First-principles data

monoclinic Fe1 Ru1 Sc2 Te6 [Pm, #6] by r²SCAN+rVV10 (remark: the magnetic order is undecided) -> total magnetic moment per atom 0.0 μB/atom
SnMo2O5 [C2/c] by r²SCAN+rVV10 -> mass density 6.10 g/cm^3, energy relative to competing phases 24 meV/atom, atomization energy per atom 5.67 eV per atom, density of states at the Fermi energy 0.10 per eV per atom